transition state of the gas-phase ligand metathesis of SiCl(CH3)3 with GeH4 yielding SiH(CH3)3 and GeH3Cl, singlet path by ωB97X-D3(BJ) => distance between the Ge and Cl atoms of the bond being made 2.63 Å, forming-bond Ge-Cl Mayer BO 0.41